{"compound": "NiRhSi2", "space_group": "P4mm, #99", "system": "Co-on-Ni substitution, 25% Co doping", "method": "HSE06", "N(E) within ~0.4 eV of EF [states/eV per atom]": 0.351}
{"compound": "Ga2ZnO4 spinel", "system": "Se-on-Ga substitution, on 1 of 8 sublattice sites", "method": "GAM", "remark": "doubtful: it includes the strain energy of another functional's geometry", "energy of substitution [eV]": 6.00}
{"compound": "PtCoGe4(11-20) surface", "space_group": "R-3m, #166", "system": "6.1 Å slab", "method": "r2SCAN", "WF [eV]": 4.76}
{"compound": "V3Ta3SiGe2", "space_group": "P-62m, #189", "method": "SevenNet-l3i5 (machine-learned potential)", "compression modulus [GPa]": 173}
{"compound": "Cs2CaH4", "space_group": "I4/mmm", "method": "r2SCAN", "hole effective mass (harmonic mean over directions) [m0]": 1.145}
{"compound": "xifengite (Fe5Si3)", "system": "Pt-on-Fe substitution (15-fold site), on 1 of 20 sublattice sites", "method": "PBEsol", "N(E) within ~0.4 eV of EF [states/eV per atom]": 0.836, "spin polarisation near the Fermi level [%]": -35.99, "net μ_spin per cell [Bohr magnetons]": 28.04, "highest spin moment of any atom [Bohr magnetons]": 1.818}
{"compound": "Bi2As2Se3O4", "space_group": "Amm2, #38", "method": "PBEsol+D3(BJ)", "calculated energy band gap [eV]": 0.00}
{"compound": "Nb2TaK3O9", "space_group": "Pm, #6", "system": "neutral vacancy on the O sublattice (site 7 of 9), 30-atom cell, μi = μi(pure element)", "method": "PBEsol", "remark": "doubtful", "E_f [eV]": 5.13}
{"compound": "AlGa5Mg6", "space_group": "Immm, #71", "system": "neutral vacancy on the Mg sublattice (next to 2 Al, 6 Ga and 4 Mg), 36-atom cell, μi = μi(pure element)", "method": "rMS-RPBEl", "remark": "doubtful: it includes the strain energy of another functional's geometry", "E_f [eV]": 0.62}
{"compound": "MoUN4", "space_group": "P4/mmm, #123", "method": "HSEsol", "average volume per atom [Å3/atom]": 10.5}
{"compound": "HgSb2SeSCl2", "space_group": "Cm, #8", "method": "PBEsol", "average distance between Se and its 3 nearest neighbours [Å]": 2.729, "average distance between S and its 3 nearest neighbours [Å]": 2.609}
{"compound": "BaPtZn", "space_group": "P63/mmc", "system": "(11-20) surface, 8.8 Å film", "method": "optPBE-vdW", "WF [eV]": 3.06}
{"compound": "UNa4O5", "space_group": "I4/m, #87", "method": "r2SCAN+rVV10", "average volume per atom [Å3/atom]": 12.7}
{"compound": "stannite SnZnAg2S4", "system": "Ca-on-Ag substitution, on 1 of 8 sublattice sites", "method": "SG4", "calculated ε(lowest unoccupied) − ε(highest occupied) [eV]": 0.000}
{"compound": "CrAg2O2(10-10) surface", "space_group": "P-3m1, #164", "system": "10.1 Å slab", "method": "r2SCAN", "N(E) within ~0.2 eV of EF [states/eV per atom]": 0.250, "spin polarisation near the Fermi level [%]": 68.32, "highest spin moment of any atom [Bohr magnetons]": 2.523}
{"compound": "NbTaPtS4Se2", "space_group": "Cm, #8", "method": "r2SCAN+D3(BJ)", "average distance between Nb and its 7 nearest neighbours [Å]": 2.543, "average distance between Ta and its 7 nearest neighbours [Å]": 2.535}
{"compound": "tetragonal HfSrO3", "system": "Lu-on-Hf substitution, on 1 of 6 sublattice sites", "method": "PBEsol", "remark": "doubtful: the moment doesn't fit the electron count, so bands are partly filled on this k-mesh", "net μ_spin per cell [Bohr magnetons]": 0.711, "highest spin moment of any atom [Bohr magnetons]": 0.126}
{"compound": "Nb2LaO6(110) surface", "space_group": "C2/m, #12", "system": "14.7 Å slab", "method": "BEEF-vdW", "remark": "doubtful: it includes the strain energy of another functional's geometry", "specific surface energy [J m⁻²]": 0.61}
{"compound": "PbCaS2", "space_group": "P4/mmm, #123", "method": "r2SCAN", "compression modulus [GPa]": 59}
{"compound": "CuK2Rb3As2", "space_group": "R-3m, #166", "method": "r2SCAN", "conduction-band effective mass [m0]": 0.23}
{"compound": "TaSrBa2O6", "space_group": "P21/c, #14", "system": "K-on-Sr substitution, on 1 of 4 sublattice sites", "method": "r2SCAN", "N(E) within ~0.4 eV of EF [states/eV per atom]": 1.045}
{"compound": "SnAuSbTe3(010) surface", "space_group": "P21/m, #11", "system": "8.6 Å slab", "method": "HISS", "electron affinity (EA) [eV]": 4.04}
{"compound": "PbSn3ZnNi2", "space_group": "Cm, #8", "method": "PBEsol", "polycrystalline P-wave velocity [km s⁻¹]": 3.829, "S-wave velocity of the polycrystalline material [km s⁻¹]": 2.001, "Debye temperature from elastic constants [K]": 246.6}
{"compound": "CoNi2Cu2Al5", "space_group": "P4mm", "system": "Pb substituting for Al (next to 6 Al, 4 Co and 4 Cu), 1 in 20", "method": "MACE-MPA-0 (machine-learned potential)", "energy of substitution [eV]": 3.04}